CuBe2GaTe4 in I-42m; r²SCAN+rVV10; ρ_calc: 5.58 g/cm3; formation energy ΔEcp relative to the most competing phases: 18 meV/atom; atomization energy per atom: 3.49 eV atom⁻¹